Computed values

When an O atom (neighbours Zn at 2.04 Å (which has 4 O), In at 2.12 Å (5 O), In at 2.31 Å (5 O); 2.66 Å from the defect) at interstitial H (charge -1; as H on metal; nearest metals In at 1.9 Å, In at 2.0 Å, In at 2.2 Å, In at 3.0 Å and Zn at 3.3 Å) in amorphous In-Zn oxide (In:Zn = 2:1) is calculated with LAK ΔSCF on r2SCAN geometries (remark: not checked against measurements; a learned potential made the glass; usually not the lowest form at this charge; includes a lasting rearrangement of the glass; without the cell's charged background, about 0.2 eV higher per unit of positive charge), the O 1s core-level shift (CLS) from the mean O binding energy in the pristine film is -0.76 eV.

When an ordered monolayer of the phosphonic acid C2H7O3P (R-PO(OH)2 → RPO3H* + ½ H2, R = ethyl) on clean Ir(111) single-crystal surface (Γ = 5.24 molecules nm⁻², 1/cell) is calculated with BEEF-vdW on rev-vdW-DF2 geometries (remark: not checked against measurements; a thicker slab probably binds a little more strongly), the ΔE$_{rxn}$ per molecule (vs uncoated surface + gas, negative if favourable) is -0.67 eV.

We ran r2SCAN+rVV10 on rescaled rev-vdW-DF2 geometries on inward diffusion of N at the Ru(10-11) surface (the most weakly bound atom of an adsorbed layer of 10.6 N atoms/nm² (7 per cell), with the others left on the surface, from its most stable site up to 2.15 Å deep to that 2.15 to 4.3 Å deep) (remark: not checked against measurements) and found that its overall ΔE‡ (no ZPE correction) is 1.45 eV.

When an ordered monolayer of the carboxylic acid C7H6O2 (R-COOH → RCOO* + H*, R = phenyl, H* on a surface anion) on adsorbate-free wurtzite-structure ZnO(10-10) (Γ = 2.39 molecules nm⁻², 2/cell) is calculated with BEEF-vdW on rev-vdW-DF2 geometries (remark: this kind of calculation missed its lab check; such changes were mostly too negative), the work function change upon coating (vacuum level shift, no band bending) is -0.74 eV.

When the point defect Ag$_{i}$ in alpha-AlF$_3$ (under the most favourable growth conditions for the dopant, Δμ_Ag = 0 eV relative to the elemental phase) is calculated with r2SCAN with HSE06 band edges (remark: a lower state may be missing; the guest may have taken a host atom's site; not checked against measurements), the defect formation energy ΔH$_D$,q (q = -1, E$_F$ = E$_V$) is 14.97 eV.

We ran PBEsol at r2SCAN's lattice on Ca on La's site next to interstitial H in rhombohedral LaAlO3 (R-3c) (charge 0, C1 symmetry, local vibrational mode: the 2nd highest of 3, a bend or wag of H across its bond to O) and found that its harmonic frequency is 1096 cm^-1.

We ran r2SCAN on the (Li$_{i}$ + Ga$_{As}$) complex in zinc-blende GaAs (F-43m, no. 216) (charge 0, Cs but nearly C3v symmetry, atom: the defect's Li, with 7 Ga and 3 As as neighbours) (remark: a nearby empty level may soften the modes too much) and found that its largest principal self-force constant with all other atoms frozen is 3.74 eV/Å², its on-site force constant along the intermediate principal axis (all other atoms fixed) is 3.11 eV/Å² and its lowest eigenvalue of the single-atom Hessian (all other atoms frozen) is 3.02 eV/Å².

When an In atom (neighbours O at 2.10, 2.19, 2.21 and 2.24 Å; H at 1.74 Å; nearest metal In at 3.33 Å; 1.74 Å from the defect) at an O vacancy holding two H (charge 0; as two H on metals; the missing O was bonded to 1 In and 2 Ga; nearest metals Ga at 2.0 Å, Ga at 2.2 Å, In at 2.7 Å, In at 3.4 Å and In at 3.6 Å) in In-Ga-Zn oxide (amorphous, 3:1:1 metal atomic ratio) is calculated with LAK ΔSCF on r2SCAN geometries (remark: not checked against measurements; a learned potential made the glass), the In 3d core-level shift (CLS) from the mean In binding energy in the pristine film is -0.51 eV.

We ran r2SCAN+rVV10 on a shorted capacitor of wurtzite Al0.67Sc0.33N (0001) between Mo(110) electrodes (8 cation planes thick, ordered alloy with zigzag chains of the rarer cation, bcc Mo strained to fit the film, single domain, with In in place of all the outermost cations at its top interface, polarized toward the top interface) (remark: not checked against measurements; an interface reacted) and found that its out-of-plane polarisation at the film centre normalised to the bulk value is 100 %.

When the metathesis reaction BHBr$_2$ + AlH$_3$ → BH$_2$Br + AlH$_2$Br in the gas phase is calculated with ωB97X-D3(BJ), the r(B–H) for the bond formed in the first product is 1.19 angstrom, the Mayer bond index for the B-H bond formed in the first product is 0.98, the Hirshfeld charge q(B) in the first product is 0.15 e, the Al-Br distance (new bond, second product) is 2.25 angstrom, the Mayer bond order (MBO) of the newly formed Al–Br bond in the second product is 1.18 and the net charge on Al in the second product from Hirshfeld population analysis is 0.49 e.

We ran optB88-vdW//rev-vdW-DF2 on the reaction Si2H6* + Cl* → SiH3SiH2* + HCl* on Ni-terminated δ-Ni2Si(100) (axes b < a < c) precovered with 5.7 Cl per nm² (surface cell area 1.05 nm²) (remark: the same calculation in rev-vdW-DF2 missed its lab check on clean surfaces' barriers; the layer rearranges into a higher form than its reference, and a lower one may exist; it may split as it lands) and found that its activation energy relative to the separately adsorbed reactants is 1.49 eV.

When the band of the antisymmetric C-H stretch of CH2 bonded to two C (mixed with the antisymmetric C-H stretch of CH2 bonded to C and Si; one mode per cell) at the reacting site after the step O-H* + Si(nPr)Cl3 → O-Si(nPr)Cl2* + HCl on hydroxylated monoclinic HfO$_2$(-111) with terminal and bridging OH densities of 2.3 and 2.3 nm⁻² respectively (cell area 1.3 nm²) is calculated with PBEsol (remark: such values missed their lab check in r2SCAN+rVV10; the product may have lower forms), the harmonic vibrational frequency is 2974 cm^-1.

When the point defect Ni$_{Al}$ in w-AlN (charge state -1, S = 1, approximately Cs symmetry) is calculated with PBEsol on HSE06 geometries, the net unpaired spin on all aluminum atoms combined is 0.06 electrons, the net unpaired spin on all nitrogen atoms combined is 0.49 electrons and the net unpaired spin on all nickel atoms combined is 1.44 electrons.

We ran binary-encounter-Bethe (BEB) theory on Hartree-Fock orbitals with an ωB97M-V threshold on gaseous NClBr2 (name: dibromochloroamine) (remark: this method missed its lab check) and found that its total electron-impact ionization cross section at the peak is 12.3 Å².

When the gas-phase dissociative ionization e⁻ + Mg(iPr)2 → Mg(iPr)⁺ + iPr + 2 e⁻ is calculated with CCSD(T)//ωB97X-D3(BJ) (remark: not checked against measurements), the thermochemical threshold E$_{th}$(0 K) is 8.41 eV.

We ran r2SCAN with half a core hole on an O atom (of a hydroxyl; neighbours Zn at 2.03 Å (which has 4 O), In at 2.16 Å (5 O), In at 2.41 Å (6 O); H at 1.019 Å; 1.02 Å from the defect) at interstitial H (charge +1; as a hydroxyl; nearest metals Zn at 2.4 Å, Zn at 2.4 Å, In at 2.7 Å, In at 2.8 Å and In at 2.8 Å) in In-Ga-Zn oxide (amorphous, 2:1:3 metal atomic ratio) (broadening of 1 eV, energy axis shifted so the ZnO peak matches experiment) (remark: such values missed their lab check; a learned potential made the glass) and found that its photon energy at which the O K-edge absorption cross section first reaches 0.25 Mb is 532.51 eV, its O K-edge XAS intensity-weighted average energy (IWAE, 528–548 eV) is 540.07 eV, its O K-edge XANES peak energy (peak 1 of 2) is 535.0 eV and its photon energy of O K-edge absorption peak 2 of 2 is 541.6 eV.

When B on Si's site next to B on Si's site in 4H-SiC (P63mc) (4H polytype, charge -1, C1 symmetry, local vibrational mode: the highest of 5, mostly of atoms other than the defect's B and B, in a phonon gap) is calculated with r2SCAN (remark: its lab check passed, but had no case like this), the isotopic shift of the harmonic frequency on replacing both ¹¹B atoms of the defect with ¹⁰B is 0.9 cm^-1 and the ¹²C→¹³C isotope shift of the harmonic frequency for one C atom 1.65 Å from the defect's B is -7.0 cm^-1.

When a near-interface Si-O bond in HfO$_2$/SiO$_2$ on Si$_{0.75}$Ge$_{0.25}$(001) strained to the Si lattice (1.7 Å into the amorphous SiO2 from interface 1, the upper (001) face of Si0.75Ge0.25 against SiO2, total charge 0, reaction: among the atoms of Si-O + H2O, a step that breaks Hf-O and O-H and forms O-H and Si-O) is calculated with r2SCAN (remark: one path at one site in one model; an end point may not be fully relaxed; not checked against measurements), the ΔE$_{IS}$ vs. neutral site + H$_2$O(g) is -1.64 eV and the energy change from the isolated neutral site and gaseous H$_2$O to the final state is 0.75 eV.

We ran RPBE//rev-vdW-DF2 on *HN(CH$_3$)$_2$ → *N(CH$_3$)$_2$ + *H on Ni$_2$Al$_3$(10-11) (Al-terminated) and found that its E$_{TS}$ − E$_{IS}$, with the adsorbed reactant as initial state is 0.85 eV and its TS energy vs. gas-phase reactant is 0.18 eV.

When N on O's site next to Ti on In's site in bixbyite In2O3 (Ia-3) (in its lowest form at each charge) is calculated with DD-r2SCAN (remark: not checked against measurements), the ΔV$_{rel}$ (q = +2, E$_F$ = E$_V$) is -2.7 Å^3, the relaxation volume (charge state +2, electron reservoir at the CBM) is 8.7 Å^3, the lowest (most negative or least positive) strain derivative of the formation energy among defect orientations, (001) biaxial tension, charge state +2, Fermi level at the valence band maximum is -13 meV/%, the max. slope of formation energy vs. (001) biaxial tensile strain across orientational variants of the defect, q = +2, E$_F$ = VBM is 83 meV/%, the strain derivative of the defect formation energy for uniaxial stress along [110] (tensile strain positive), charge state +2, E$_F$ at the VBM, minimum over defect orientations is -20 meV/% and the max. dE_f/dε over orientations (uniaxial stress ∥ [110], tensile ε > 0, q = +2, E$_F$ = E$_{VBM}$) is 51 meV/%.

When gaseous InH2Br (name: bromodihydridoindium) is calculated with G0W0@ωB97X-D3(BJ)//ωB97X-D3(BJ), the ionisation energy of occupied level 1, counted from the highest, degenerate levels grouped is 10.2 eV.

We ran HSE06-D3(BJ)//r2SCAN+rVV10 on the etch step (*Ge)GeI3 → *GeI + GeI2(g) (GeI2 leaving; once the site has reacted with 2 HI) on germanium (100) surface in the 2×1 reconstruction with one hydrogen atom at each end of every dimer (1.28 nm² surface cell) (remark: r2SCAN+rVV10 missed its lab check on desorption; may include the relief of strain in an etched pit) and found that its energy of reaction to form the isolated products is 1.32 eV and its desorption energy of the gas-phase product is 0.99 eV.

We ran r2SCAN+rVV10//rev-vdW-DF2 on SiHCl2 adsorbed on Si-terminated IrSi(011) (axes b < a < c) precovered with 4.4 PF3 per nm² (1.57 nm² cell) (remark: the same calculation in rev-vdW-DF2 missed its lab check on clean surfaces) and found that its reaction energy to form it from the gases HCl, SiH$_4$ and H$_2$ is -2.26 eV.

When grain boundary diffusion of Zn along the Σ7 (321)[-111] symmetric tilt boundary in fcc Rh is calculated with RPBE (remark: the same calculation in r2SCAN missed its lab check), the segregation energy referenced to the solute's lowest-energy site in bulk Rh (negative values favor segregation) is -0.14 eV.

We ran r2SCAN on a Zn atom (neighbours O at 1.92, 2.01, 2.14 and 2.25 Å; H at 1.69 Å; nearest metal Zn at 2.80 Å; 1.69 Å from the defect) at an O vacancy holding one H (charge +1; as H on metal; the missing O was bonded to 1 In and 3 Zn; nearest metals Zn at 1.7 Å, Zn at 2.0 Å, Zn at 2.3 Å, In at 2.8 Å and In at 3.1 Å) in a-In-Zn-O (cation ratio In:Zn = 1:2) (remark: not checked against measurements; a learned potential made the glass; includes a lasting rearrangement of the glass; without the cell's charged background, about 0.2 eV higher per unit of positive charge; with the core hole its sign may differ) and found that its Zn 1s binding energy shift in the initial-state approximation, relative to the Zn mean in the pristine film is 0.32 eV and its initial-state Zn 1s core-level shift (CLS) from the same atom's binding energy in the pristine structure is 0.48 eV.

We ran rev-vdW-DF2 on r2SCAN+rVV10 geometries on the reaction Ge-O + CH3OH → Ge-OCH3 + H-O of one molecule with one Ge-O bond in amorphous GeO2 (at one 1.77 Å bond picked for a low transition state, with the attacked Ge bonded to 4 O, and the leaving O to 2 Ge at an angle of 124° to the bond) (remark: not checked against measurements; a learned potential made the glass; other bonds change too) and found that its ΔE(free molecule + empty glass → pre-reaction complex) is -0.90 eV.

When the reaction Si-O + H2 → Si-H + H-O of one molecule with one Si-O bond in amorphous SiO$_2$ (densified) (for one 1.65 Å Si–O bond selected for low product energy, attacked Si coordinated by 4 O, leaving O by 2 Si, Si–O–Si angle 124°) is calculated with PBE0-D3(BJ) on r2SCAN+rVV10 geometries (remark: barely checked against measurements; the glass is a bond-switching model; probably about 0.2 eV too low, to judge by coupled cluster on molecules), the energy of the transition state with respect to the separated reactants (free molecule and glass) is 2.15 eV and the activation barrier ΔE‡ referenced to the molecule's most stable precursor state at the bond is 1.95 eV.

We ran ωB97M-V/SMD//B3LYP-D4 on water attack on cluster-modeled GeO$_2$ (Ge(OH)$_3$-OGe(OH)$_3$) with Ge-O bond rupture in aqueous solution (microsolvated by 4 additional waters, in pure water, associative channel) (remark: this method missed its lab check; the change with temperature is unreliable) and found that its Gibbs energy of activation at 80 °C taken as the largest increase from the reactants or any preceding minimum is 65.4 kJ mol⁻¹, its lg(k/s⁻¹) per bond from Eyring theory in pure H2O at 80 °C is 3.2, its Gibbs energy of activation at 160 °C taken as the largest increase from the reactants or any preceding minimum is 85.4 kJ mol⁻¹ and its lg(k/s⁻¹) per bond from Eyring theory in pure H2O at 160 °C is 2.7.

When a Ge dangling bond (backed by two O and one Ge) with Sb in place of the Ge near the interface of GeO2 on Ge(001) (model 2) (1.2 Å into the a-GeO$_2$ from interface 1) is calculated with HSE06 (remark: one site in one model), the total spin magnetization in charge state 0 is 0.00 μB, the closest-neighbor bond length of the Sb atom, to O, charge state 0 is 1.952 angstrom and the q$_{IAO}$(Sb), charge state 0 is 1.18 e.

We ran r2SCAN+rVV10 on a perovskite cell of 8 BaZrO$_3$ units with 6 of its zirconium atoms replaced by tin (SG P4/mmm, 1 SQS cell, unstressed) (remark: not checked against measurements) and found that its greatest distance of any O atom from its ideal site is 0.02 angstrom.

When the removal of one surface atom as SiS(g) on initially bare NiSi(010), in the setting Pnma, whose b is the shortest axis, after adsorbing 3.5 S per nm² (1.13 nm² cell) is calculated with RPBE//r2SCAN+rVV10 (remark: not checked against measurements; a rebuilt layer, which a real surface needn't reach; an upper bound; the starting surface has a lower form), the removal energy at the easiest site found, with any ligands taken from the surface is 3.74 eV.

We ran r2SCAN+rVV10 on rescaled PBEsol geometries on the solute Si on the (111) surface of Co (Fm-3m) (unreconstructed, with the B step (close-packed, with a triangular microfacet), on the vicinal (332) surface with terraces 11.3 Å wide, one Si per 7.3 Å of step, with Si as an adatom on the terrace, in an hcp hollow) and found that its Si magnetic moment is 0.2 μB.